Calculated properties

Compound, Symmetry, Case, Method, Remark, Result
Sn2InPd3, P63/mmc, -, BLYP, -, mean density of states in a window of roughly ±0.4 eV centred on EF 0.512 states/eV per atom
ordered Cd0.5Hg0.5Se0.25Te0.75, P3m1, -, MACE-MPA-0 (machine-learned potential), without LO-TO splitting, highest phonon wavenumber at q = 0 (without LO–TO splitting) 158 cm-1
Zr2Te, Cmcm, "+3% biaxial strain in the (010) plane, other dimensions held", rMS-RPBEl, -, mean density of states in a window of roughly ±0.2 eV centred on EF 0.726 states/eV per atom
CdAuY4, P4/mmm, -, WC, -, mean density of states in a window of roughly ±0.2 eV centred on EF 1.698 states/eV per atom
InCd2SbO6, R3, -, DFT (r2SCAN), -, formation energy per atom -1.6 eV per atom
NbSn3S5Se3, Cm, at 0.5 GPa, DFT-PBEsol, -, average volume per atom 24 Å³ per atom
ZnNiY2O6, R-3, -, DFT (r2SCAN), -, average volume per atom 11 Å³ per atom
Fe3CoPdMn, P3m1, -, DFT (LDA), -, mean density of states in a window of roughly ±0.2 eV centred on EF 1.365 states/eV per atom; electron spin polarization in an energy window around EF 5.32 %; highest spin magnetic moment among all atomic sites 2.270 Bohr magnetons; magnetocrystalline anisotropy per atom (positive favours an easy axis over an easy plane) -0.018 meV per atom; MAE per unit volume (positive for easy-axis anisotropy) -0.260 MJ/m³; orbital magnetic moment μL of the most magnetic species 0.022 Bohr magnetons
SrCs2Te2O8, R-3m, -, hybrid DFT (HSE06), -, calculated VBM–CBM gap 4.8 eV
fluorite-type SiO2, -, -, non-SCC DFTB (tight binding), -, structural energy difference relative to the Pa-3 form 1063 meV per atom
ordered Sn0.5GeSi1.5N4, Cc, -, DFT-PBEsol, -, lowest ω_opt(Γ) (< 0 if imaginary) 98.93 cm-1; mean high-frequency relative permittivity 4.898; long-wavelength refractive index n∞ averaged over polarisation directions 2.213
Bi2InSe4, R-3m, -, DFT (r2SCAN), -, mean density of states in a window of roughly ±0.2 eV centred on EF 0.623 states/eV per atom